Computed values

a-In–Ga–Zn–O with cation ratio In:Ga:Zn = 2:1:1, O atom (bonded to 3 In and 1 Ga; 3.08 Å from the defect) at two interstitial H from a split H2 (charge 0; as one H on metal and a hydroxyl; the metals nearest to either H are In at 1.7 Å, Zn at 2.5 Å, Ga at 2.6 Å, In at 2.6 Å and Ga at 3.0 Å); r²SCAN (remark: such values missed their lab check; a learned potential made the glass; the structure isn't a minimum in HSE06; the sign means little, as η is near 1); oxygen-17 quadrupolar coupling C_Q -1.92 MHz; asymmetry parameter η of the electric field gradient tensor 0.99
amorphous gallium zinc oxide with an atomic Ga:Zn ratio of 5:1, O atom (bonded to 2 Ga and 1 Zn at 1.82 to 1.97 Å) (the higher in coupling of 2 such), sample 4, generated by quenching, no defect introduced; LAK on r²SCAN geometries (remark: such values missed their lab check; a learned potential made the glass); oxygen-17 quadrupolar coupling C_Q 5.35 MHz
a-In–Ga–Zn–O with cation ratio In:Ga:Zn = 1:4:1, O atom (bonded to 1 In, 2 Ga and 1 Zn at 1.88 to 2.35 Å), sample 6, generated by quenching, no defect introduced; LAK on r²SCAN geometries (remark: such values missed their lab check; a learned potential made the glass); oxygen-17 quadrupolar coupling C_Q 2.12 MHz
a-In–Ga–Zn–O with cation ratio In:Ga:Zn = 4:1:1, O atom (bonded to 3 In at 2.11 to 2.15 Å), sample 7, generated by quenching, no defect introduced; LAK on r²SCAN geometries (remark: such values missed their lab check; a learned potential made the glass); oxygen-17 quadrupolar coupling C_Q 5.25 MHz
amorphous In-Ga oxide (In:Ga = 2:1), O atom (bonded to 3 Ga; 2.95 Å from the defect) at an O vacancy holding two H (charge 0; as two H on metals; the missing O was bonded to 2 In and 2 Ga; nearest metals Ga at 2.0 Å, Ga at 2.0 Å, In at 2.6 Å, In at 2.6 Å and Ga at 3.5 Å); HSE06 on r²SCAN geometries (remark: such values missed their lab check; a learned potential made the glass); oxygen-17 quadrupolar coupling C_Q 7.35 MHz
amorphous indium zinc oxide with an atomic In:Zn ratio of 5:1, O atom (bonded to 3 In and 1 Zn; 3.86 Å from the defect) at an O vacancy holding one H (charge -1; as H on metal; the missing O was bonded to 4 In; nearest metals In at 1.7 Å, In at 2.4 Å, In at 2.4 Å, In at 2.8 Å and Zn at 3.4 Å); HSE06 on r²SCAN geometries (remark: such values missed their lab check; a learned potential made the glass; metals trap two of the electrons, and in HSE06 such forms are almost never as stable as charge +1); oxygen-17 quadrupolar coupling C_Q -1.09 MHz
amorphous indium gallium oxide with an atomic In:Ga ratio of 1:2, O atom (bonded to 2 In and 2 Ga; 2.64 Å from the defect) at an O vacancy (charge +2; the missing O was bonded to 3 In and 1 Ga; nearest metals In at 2.3 Å, In at 2.3 Å, Ga at 2.5 Å, In at 2.9 Å and Ga at 3.6 Å); LAK on r²SCAN geometries (remark: such values missed their lab check; a learned potential made the glass; includes a lasting rearrangement of the glass); oxygen-17 quadrupolar coupling C_Q 0.80 MHz
a-In–Ga–Zn–O with cation ratio In:Ga:Zn = 3:2:1, O atom (bonded to 1 In and 2 Ga; 2.92 Å from the defect) at an O vacancy holding two H (charge 0; as two H on metals; the missing O was bonded to 1 In and 2 Ga; nearest metals Ga at 2.1 Å, In at 2.1 Å, Ga at 2.4 Å, Ga at 3.2 Å and In at 3.7 Å); LAK on r²SCAN geometries (remark: such values missed their lab check; a learned potential made the glass); oxygen-17 quadrupolar coupling C_Q 4.86 MHz
amorphous indium zinc oxide with an atomic In:Zn ratio of 1:3, O atom (bonded to 1 In and 3 Zn; 2.56 Å from the defect) at an O vacancy with one H 2.2 Å away (charge -1; as H on metal; the missing O was bonded to 1 In and 3 Zn; the metals nearest to the vacant site are Zn at 1.6 Å, In at 1.9 Å, Zn at 2.1 Å, Zn at 2.2 Å and Zn at 3.2 Å); HSE06 on r²SCAN geometries (remark: such values missed their lab check; a learned potential made the glass; the structure isn't a minimum in HSE06; it may ionize in a larger cell; metals trap two of the electrons, and in HSE06 such forms are almost never as stable as charge +1; the sign means little, as η is near 1); oxygen-17 quadrupolar coupling C_Q -2.14 MHz
amorphous Ga-Zn oxide (Ga:Zn = 2:1), O atom (bonded to 2 Ga and 1 Zn; 2.64 Å from the defect) at interstitial H (charge -1; as a hydroxyl; nearest metals Ga at 2.4 Å, Ga at 2.4 Å, Ga at 2.6 Å, Ga at 2.9 Å and Ga at 3.0 Å); HSE06 on r²SCAN geometries (remark: such values missed their lab check; a learned potential made the glass; metals trap two of the electrons; includes a lasting rearrangement of the glass); oxygen-17 quadrupolar coupling C_Q 4.85 MHz
am-Ga<sub>2</sub>O<sub>3</sub>, O atom (bonded to 3 Ga; 3.95 Å from the defect) at an O vacancy (charge 0; the missing O was bonded to 3 Ga; nearest metals Ga at 1.4 Å, Ga at 1.7 Å, Ga at 2.3 Å, Ga at 3.0 Å and Ga at 3.6 Å); LAK on r²SCAN geometries (remark: such values missed their lab check; a learned potential made the glass); oxygen-17 quadrupolar coupling C_Q 5.17 MHz
a-In–Ga–Zn–O with cation ratio In:Ga:Zn = 1:1:2, O atom (bonded to 4 Zn; 3.64 Å from the defect) at an O vacancy holding one H (charge -1; as H on metal; the missing O was bonded to 1 In, 1 Ga and 2 Zn; nearest metals In at 1.6 Å, Ga at 1.6 Å, Zn at 2.5 Å, Ga at 2.9 Å and Zn at 2.9 Å); LAK on r²SCAN geometries (remark: such values missed their lab check; a learned potential made the glass; metals trap two of the electrons, and in HSE06 such forms are almost never as stable as charge +1); oxygen-17 quadrupolar coupling C_Q 2.96 MHz
amorphous In-Ga-Zn oxide (In:Ga:Zn = 2:1:2), O atom (bonded to 1 In and 2 Ga; 2.70 Å from the defect) at an O vacancy (charge 0; the missing O was bonded to 2 Ga and 1 Zn; nearest metals Ga at 1.3 Å, Zn at 1.9 Å, Ga at 2.7 Å, Zn at 2.8 Å and In at 3.4 Å); LAK on r²SCAN geometries (remark: such values missed their lab check; a learned potential made the glass; includes a lasting rearrangement of the glass); oxygen-17 quadrupolar coupling C_Q 5.55 MHz
amorphous indium zinc oxide with an atomic In:Zn ratio of 2:1, O atom (bonded to 3 In; 2.87 Å from the defect) at an O vacancy (charge +2; the missing O was bonded to 4 In; nearest metals In at 2.4 Å, In at 2.5 Å, In at 2.5 Å, In at 2.7 Å and Zn at 3.5 Å); HSE06 on r²SCAN geometries (remark: such values missed their lab check; a learned potential made the glass); oxygen-17 quadrupolar coupling C_Q 5.91 MHz
amorphous indium zinc oxide with an atomic In:Zn ratio of 1:5, O atom (bonded to 4 Zn; 3.36 Å from the defect) at an O vacancy (charge +2; the missing O was bonded to 2 In and 2 Zn; nearest metals Zn at 2.0 Å, In at 2.4 Å, Zn at 2.6 Å, In at 2.9 Å and Zn at 3.3 Å); LAK on r²SCAN geometries (remark: such values missed their lab check; a learned potential made the glass); oxygen-17 quadrupolar coupling C_Q 1.85 MHz
amorphous gallium zinc oxide with an atomic Ga:Zn ratio of 1:2, O atom (bonded to 2 Ga and 2 Zn; 3.05 Å from the defect) at an O vacancy (charge 0; the missing O was bonded to 1 Ga and 2 Zn; nearest metals Ga at 1.5 Å, Zn at 1.5 Å, Zn at 2.1 Å, Ga at 3.2 Å and Zn at 3.4 Å); r²SCAN (remark: such values missed their lab check; a learned potential made the glass; the sign means little, as η is near 1); oxygen-17 quadrupolar coupling C_Q 4.47 MHz; asymmetry parameter η of the electric field gradient tensor 0.97
am-InGaZnO<sub>4</sub>, O atom (bonded to 1 In, 2 Ga and 1 Zn; 3.33 Å from the defect) at an O vacancy with one H 4.2 Å away (charge -1; as H on metal; the missing O was bonded to 2 In, 1 Ga and 1 Zn; the metals nearest to the vacant site are In at 1.6 Å, In at 2.0 Å, Zn at 2.2 Å, Ga at 3.3 Å and Ga at 3.4 Å); LAK on r²SCAN geometries (remark: such values missed their lab check; a learned potential made the glass; metals trap two of the electrons, and in HSE06 such forms are almost never as stable as charge +1); oxygen-17 quadrupolar coupling C_Q 3.02 MHz
amorphous indium gallium oxide with an atomic In:Ga ratio of 3:1, O atom (bonded to 3 In and 1 Ga; 2.76 Å from the defect) at an O vacancy (charge 0; the missing O was bonded to 2 In and 2 Ga; nearest metals Ga at 1.5 Å, Ga at 1.7 Å, In at 2.5 Å, In at 2.7 Å and In at 3.6 Å); LAK on r²SCAN geometries (remark: such values missed their lab check; a learned potential made the glass); oxygen-17 quadrupolar coupling C_Q 1.45 MHz
a-In–Ga–Zn–O with cation ratio In:Ga:Zn = 2:1:3, O atom (of a hydroxyl; neighbours Zn at 2.03 Å (which has 3 O), Zn at 2.10 Å (3 O), Zn at 2.10 Å (4 O); H at 1.010 Å; 1.01 Å from the defect) at interstitial H (charge -1; as a hydroxyl; nearest metals Zn at 2.5 Å, Ga at 2.7 Å, Zn at 2.7 Å, In at 2.9 Å and In at 2.9 Å); LAK on r²SCAN geometries (remark: such values missed their lab check; a learned potential made the glass; it may ionize in a larger cell; metals trap two of the electrons, and in HSE06 such forms are almost never as stable as charge +1; includes a lasting rearrangement of the glass); oxygen-17 quadrupolar coupling C_Q -4.78 MHz; asymmetry parameter η of the electric field gradient tensor 0.29
a-In–Ga–Zn–O with cation ratio In:Ga:Zn = 5:1:3, O atom (neighbours In at 2.05 Å (which has 5 O), Zn at 2.05 Å (4 O), Zn at 2.06 Å (4 O), In at 2.16 Å (5 O); 2.5 Å from the defect) at an O vacancy (charge +2; the missing O was bonded to 2 In and 2 Zn; nearest metals In at 2.3 Å, In at 2.5 Å, Zn at 2.5 Å, Zn at 2.7 Å and Zn at 2.8 Å); r²SCAN (remark: such values missed their lab check; a learned potential made the glass; includes a lasting rearrangement of the glass); oxygen-17 quadrupolar coupling C_Q 2.31 MHz; asymmetry parameter η of the electric field gradient tensor 0.47
amorphous indium zinc oxide with an atomic In:Zn ratio of 1:1, O atom (bonded to 4 In; 2.54 Å from the defect) at an O vacancy with one H 2.0 Å away (charge -1; as H on metal; the missing O was bonded to 3 In and 1 Zn; the metals nearest to the vacant site are Zn at 1.5 Å, In at 2.0 Å, In at 2.3 Å, In at 2.8 Å and In at 3.0 Å); HSE06 on r²SCAN geometries (remark: such values missed their lab check; a learned potential made the glass; it may ionize in a larger cell; metals trap two of the electrons, and in HSE06 such forms are almost never as stable as charge +1; the sign means little, as η is near 1); oxygen-17 quadrupolar coupling C_Q -2.28 MHz
amorphous In-Ga-Zn oxide (In:Ga:Zn = 2:3:1), O atom (bonded to 1 In and 2 Ga at 1.86 to 2.30 Å), defect-free, quenched sample 5; LAK on r²SCAN geometries (remark: such values missed their lab check; a learned potential made the glass); oxygen-17 quadrupolar coupling C_Q 5.45 MHz
amorphous In-Ga-Zn oxide (In:Ga:Zn = 1:3:6), O atom (bonded to 1 Ga and 3 Zn; 3.52 Å from the defect) at interstitial H (charge -1; as H on metal; nearest metals Zn at 1.7 Å, Ga at 1.7 Å, Zn at 2.5 Å, Zn at 2.9 Å and Zn at 3.1 Å); r²SCAN (remark: such values missed their lab check; a learned potential made the glass; usually not the lowest form at this charge; the sign means little, as η is near 1); oxygen-17 quadrupolar coupling C_Q 2.25 MHz; asymmetry parameter η of the electric field gradient tensor 0.92
a-In–Ga–Zn–O with cation ratio In:Ga:Zn = 5:1:6, O atom (bonded to 2 In and 1 Ga; 3.46 Å from the defect) at an O vacancy holding two H (charge 0; as one H on metal and a hydroxyl; the missing O was bonded to 2 In and 1 Ga; nearest metals Ga at 1.9 Å, In at 2.3 Å, In at 2.5 Å, Zn at 3.2 Å and Zn at 3.8 Å); LAK on r²SCAN geometries (remark: such values missed their lab check; a learned potential made the glass; it may ionize in a larger cell); oxygen-17 quadrupolar coupling C_Q 5.33 MHz